formula	symmetry	case	functional	depth of the highest occupied state below the vacuum level in an isolated layer [eV]	vacuum potential step across an isolated monolayer [eV]	computed Eg(monolayer) − Eg(bulk) [eV]	net sheet magnetisation of a free-standing layer [μB per nm²]	exfoliation energy [meV Å⁻²]
Ge3Sb16Se30	P3m1	orbitals: Ge Sb Se	r2SCAN+rVV10	5.31	0.37	-0.01	0	7.2
W26S53	P1	-	r2SCAN+D4	5.91	0.13	0.52	0	16.8